DFT results

crystal & space group & system & method & surface energy [J/m2] \\
\hline
Cu$_2$ZnBr$_4$ & I$\bar{4}$2m & (101) slab, slab thickness = 5.0 Å & MACE-MPA-0 (machine-learned potential) & 0.03 \\